Ru(C2H5) adsorbed on Ru(10-15) by rev-vdW-DF2 → shortest ruthenium-ruthenium bond from adsorbate to surface 2.47 Å, shortest C–Ru bond length between adsorbate and surface 2.37 Å, d_max(Ru-C) within the adsorbate 2.43 Å, d_max(C-H) within the adsorbate 1.16 Å, length of the C–C bond in the adsorbed state 1.53 Å, Ru–H bond length in the adsorbate 1.99 Å